Calculated properties

Compound, Space group, Functional, Result
monoclinic CdPbS4Sn2, No. 12, GGA-PBEsol, cell parameter a 13.27 Å; unit-cell edge length b 4.050 Å; lattice parameter c 7.074 Å; ρ 6.088 g/cm^3; average nearest-neighbour interatomic distance 2.757 Å; conventional unit cell angle β 100.5 degrees
monoclinic ordered Sn0.75Ge0.25O2, No. 12, GGA-PBEsol, cell parameter a 9.313 Å; unit-cell edge length b 6.282 Å; lattice parameter c 4.712 Å; ρ 6.707 g/cm^3; average nearest-neighbour interatomic distance 1.968 Å; conventional unit cell angle β 90.22 degrees
monoclinic ordered Sn0.25Ge0.625Si0.125, No. 6, GGA-PBEsol, cell parameter a 7.178 Å; unit-cell edge length b 4.136 Å; lattice parameter c 13.58 Å; ρ 5.180 g/cm^3; average nearest-neighbour interatomic distance 2.492 Å; conventional unit cell angle β 90.07 degrees
trigonal GeO4Ti, No. 164, GGA-PBEsol, cell parameter a 5.742 Å; lattice parameter c 18.98 Å; ρ 2.261 g/cm^3; average nearest-neighbour interatomic distance 1.753 Å; minimum first-shell coordination distance d_min of Ge 1.737 Å; largest Ge–ligand distance in the first coordination shell 1.741 Å